First-principles data

interstitial H near the interface of amorphous Al2O3 on amorphous InGa3Zn2O8, 5.5 Å into the amorphous InGa3Zn2O8 from interface 2, bonded to 1 O at charge +1, bonded to 2 Ga at charge -1 / HSE06 (remark: one site in one model; shallow levels aren't counted) / stable charge across the gap of amorphous InGa3Zn2O8: 1 e